Calculated properties

We ran r2SCAN on rocksalt InAs and found that its density of states within about 0.2 eV of the Fermi energy is 0.539 states/eV per atom, its average band velocity magnitude at E_F is 7.938 10⁵ m/s, its Voigt–Reuss–Hill shear modulus is 32.59 GPa, its E_Hill is 85.06 GPa, its C11 is 150.0 GPa and its C12 is 34.01 GPa. Experimentally, InAs (F-43m) has a shear modulus of 28 GPa and a Young's modulus of 76 GPa (polycrystal). When TiTa2NbN4 in P2/m is calculated with WC, the density of states within about 0.2 eV of the Fermi energy is 0.442 states/eV per atom. We ran TPSS on the Ni-Cu-Al compound NiCu3Al4 in Pmmm (remark: doubtful: the k-mesh, or the interpolation on it, may be too coarse) and found that its density of states within about 0.2 eV of the Fermi energy is 0.209 states/eV per atom. We ran RPBE on β-SrSi2 in I41/amd ((110) biaxial strain, ε = +3%) and found that its density of states within about 0.2 eV of the Fermi energy is 0.349 states/eV per atom, its E_strained − E_unstrained is 15.01 meV atom⁻¹ and its mean in-plane stress (negative in compression) is 3.126 GPa. We ran rev-vdW-DF2 on ordered CdS0.5Se0.5 in R-3m (remark: doubtful) and found that its density of states within about 0.2 eV of the Fermi energy is 0.133 states/eV per atom. We ran vdW-DF2 on the Ta-Ag compound TaAg in Cmmm and found that its density of states within about 0.2 eV of the Fermi energy is 0.742 states/eV per atom and its average band velocity magnitude at E_F is 5.422 10⁵ m/s. We ran LDA on Sn2SbAuTe5 in P3m1 (lattice fixed to that of Ge2SbAuTe5) and found that its density of states within about 0.2 eV of the Fermi energy is 0.476 states/eV per atom. When tungsten titanium silicide (WTi3Si4) in Pm (under 7.5 GPa) is calculated with PBE, the density of states within about 0.2 eV of the Fermi energy is 0.548 states/eV per atom. We ran r2SCAN on vanadium niobium oxide (VNbO4) in Cmmm and found that its density of states within about 0.2 eV of the Fermi energy is 0.403 states/eV per atom, its spin polarization P close to the Fermi level is 82.83 % and its highest spin magnetic moment among all atomic sites is 1.341 Bohr magnetons. We ran PBE on the Li-Cd compound LiCd in Pm-3m and found that its density of states within about 0.2 eV of the Fermi energy is 0.312 states/eV per atom and its average band velocity magnitude at E_F is 11.16 10⁵ m/s. We ran LDA on PtSb in F-43m and found that its density of states within about 0.2 eV of the Fermi energy is 0.703 states/eV per atom and its average band velocity magnitude at E_F is 7.861 10⁵ m/s. We ran SCAN on hexagonal MoP and found that its density of states within about 0.2 eV of the Fermi energy is 0.355 states/eV per atom and its average band velocity magnitude at E_F is 6.568 10⁵ m/s. When RhAl in P3m1 is calculated with PBEsol, the density of states within about 0.2 eV of the Fermi energy is 0.705 states/eV per atom, the average band velocity magnitude at E_F is 4.577 10⁵ m/s, the unscreened plasma energy averaged over polarisation directions is 5.964 eV, the ħω_p,ab is 6.807 eV, the c-axis unscreened plasma energy is 3.748 eV and the mean ρ_0 × λ over crystal directions is 7.698 10⁻¹⁶ Ω m². When Heusler MnPd2Ge in Fm-3m ((001) biaxial strain, ε = -1.5%) is calculated with PBEsol, the density of states within about 0.2 eV of the Fermi energy is 0.506 states/eV per atom, the average band velocity magnitude at E_F is 5.453 10⁵ m/s, the spin polarization P close to the Fermi level is -11.58 %, the highest spin magnetic moment among all atomic sites is 3.758 Bohr magnetons, the E_strained − E_unstrained is -0.329 meV atom⁻¹ and the mean in-plane stress (negative in compression) is 0.094 GPa. We ran optB88-vdW on the Pt-Ag-Cu-Al compound PtAgCuAl in Pmmm (uniaxially strained by +0.5% along [010]) and found that its density of states within about 0.2 eV of the Fermi energy is 0.369 states/eV per atom, its average band velocity magnitude at E_F is 7.368 10⁵ m/s, its E_strained − E_unstrained is 0.042 meV atom⁻¹ and its σ (uniaxial, tension positive) is 0.260 GPa. When ordered Hf0.6Ti0.4N in I4/mmm is calculated with PBEsol, the density of states within about 0.2 eV of the Fermi energy is 0.376 states/eV per atom.